Computed values

At the PBEsol+DMFT level, TaMo2CrN2 (space group P4mm) shows a largest lasting moment of a d shell in the paramagnet of 2.340 μB and a largest instantaneous moment of a d shell of 2.832 μB. At the PBEsol+DMFT level, Co3Pd2Ni3 (space group P3m1) shows a largest lasting moment of a d shell in the paramagnet of 1.331 μB and a largest instantaneous moment of a d shell of 1.796 μB. According to PBEsol+DMFT, Fe-site Sc in isoferroplatinum (FePt3) (1 out of 8) (remark: not the ground state) has a largest lasting moment of a d shell in the paramagnet of 2.939 μB and a largest instantaneous moment of a d shell of 3.069 μB. At the PBEsol+DMFT level, TiTaW (space group P3m1) shows a largest lasting moment of a d shell in the paramagnet of 0.158 μB, a largest instantaneous moment of a d shell of 1.602 μB and a mass enhancement of the quasiparticles of 1.082. According to PBEsol+DMFT, layered lithium niobite has a largest lasting moment of a d shell in the paramagnet of 0.000 μB and a largest instantaneous moment of a d shell of 1.511 μB. At the PBEsol+DMFT level, Au-site Al in TiAu4 (space group I4/m) (doped with 6.25% aluminum) shows a largest lasting moment of a d shell in the paramagnet of 0.503 μB and a largest instantaneous moment of a d shell of 1.703 μB. According to PBEsol+DMFT, Pb substituting for Ti in TiAl3N4 (space group I4/mmm) (20% Pb) has a largest lasting moment of a d shell in the paramagnet of 0.386 μB and a largest instantaneous moment of a d shell of 1.406 μB. According to PBEsol+DMFT, a LaRhGa(100) slab (space group P4/nmm) (film 8.6 angstroms in thickness) has a largest lasting moment of a d shell in the paramagnet of 0.041 μB, a largest instantaneous moment of a d shell of 1.203 μB and a mass enhancement of the quasiparticles of 1.024. At the PBEsol+DMFT level, VCrPt6 (space group P4/mmm) shows a largest lasting moment of a d shell in the paramagnet of 3.756 μB and a largest instantaneous moment of a d shell of 3.942 μB. At the PBEsol+DMFT level, Fe3Ga (space group Cmcm) shows a largest lasting moment of a d shell in the paramagnet of 1.538 μB, a largest instantaneous moment of a d shell of 2.221 μB and a mass enhancement of the quasiparticles of 4.017. At the PBEsol+DMFT level, Sn-site Pt in Heusler MnCo2Sn (1 out of 8) shows a largest lasting moment of a d shell in the paramagnet of 3.584 μB and a largest instantaneous moment of a d shell of 3.731 μB. According to PBEsol+DMFT, O-site N (4-fold site) in Cu2WO5 (space group C2/m) (1 out of 20) has a largest lasting moment of a d shell in the paramagnet of 0.879 μB and a largest instantaneous moment of a d shell of 0.958 μB. At the PBEsol+DMFT level, MnGa4 (space group R-3m) shows a largest lasting moment of a d shell in the paramagnet of 0.656 μB and a largest instantaneous moment of a d shell of 1.986 μB. According to PBEsol+DMFT, Li4RuH6 (space group R-3c) has a largest lasting moment of a d shell in the paramagnet of 0.000 μB and a largest instantaneous moment of a d shell of 1.164 μB. According to PBEsol+DMFT, a Hf2Fe3Sn(10-10) slab (space group P6_3/mmc) (film 4.4 angstroms in thickness) has a largest lasting moment of a d shell in the paramagnet of 2.150 μB and a largest instantaneous moment of a d shell of 2.446 μB. According to PBEsol+DMFT, FePt5Zn4 (space group P4/mmm) has a largest lasting moment of a d shell in the paramagnet of 2.805 μB and a largest instantaneous moment of a d shell of 2.955 μB. According to PBEsol+DMFT, O-site N (next to 2 H) in H2FePO5 (space group C2/c) (doped with 3.33% nitrogen) (remark: not the ground state) has a largest lasting moment of a d shell in the paramagnet of 4.732 μB and a largest instantaneous moment of a d shell of 4.757 μB. According to PBEsol+DMFT, the (100) surface of FeRh2Sn (space group I4/mmm) (4.1 Å film) has a largest lasting moment of a d shell in the paramagnet of 2.939 μB and a largest instantaneous moment of a d shell of 3.060 μB. According to PBEsol+DMFT, Ir-site Mn in Ir2NiGa (space group Fm-3m) (1 out of 16) has a largest lasting moment of a d shell in the paramagnet of 3.488 μB and a largest instantaneous moment of a d shell of 3.656 μB. At the PBEsol+DMFT level, MgV2O4 (space group R3m) shows a largest lasting moment of a d shell in the paramagnet of 1.921 μB and a largest instantaneous moment of a d shell of 2.136 μB. At the PBEsol+DMFT level, Si-site Cr in wurtzite-derived beryllium silicon nitride (1 out of 8) shows a largest lasting moment of a d shell in the paramagnet of 1.979 μB and a largest instantaneous moment of a d shell of 2.376 μB. According to PBEsol+DMFT, Ni3In (space group P6_3/mmc) has a largest lasting moment of a d shell in the paramagnet of 0.182 μB and a largest instantaneous moment of a d shell of 1.003 μB. According to PBEsol+DMFT, Zr3Co3ZnHg2 (space group Amm2) has a largest lasting moment of a d shell in the paramagnet of 0.378 μB, a largest instantaneous moment of a d shell of 1.430 μB and a mass enhancement of the quasiparticles of 1.352. At the PBEsol+DMFT level, neutral La on the Sc site in LaScNiP2 (space group P6_3mc) (supercell of 30 atoms) shows a largest lasting moment of a d shell in the paramagnet of 0.029 μB and a largest instantaneous moment of a d shell of 1.003 μB.